Q: What does r²SCAN give for silicon(IV) oxide (SiO2) (space group Cc)?
A: The energy above hull is 8 meV/atom, the cohesive energy is 6.46 eV/atom and the density is 2.22 g/cm³.
Experiment gives SiO2 (Cc) a density of 2.269 g/cm³ (tridymite, X-ray). Experiment gives SiO2 (amorphous, silica glass) a cohesive energy of 6.42 eV per atom (mean atomisation enthalpy).